Simulation summary

r2SCAN predicts that N on C's site with added H near the interface of nitrided SiO2 on the polar faces of 4H-SiC (d = 6.4 Å into 4H-SiC, interface 1, 4H-SiC (0001) (Si face)/nitrided SiO2) (remark: one site in one model; shallow levels aren't counted; its depth differs with its charge) has a stable charge with the Fermi level at the VBM of 4H-SiC of 2 e and a stable charge with the Fermi level at the CBM of 4H-SiC of 0.00 e.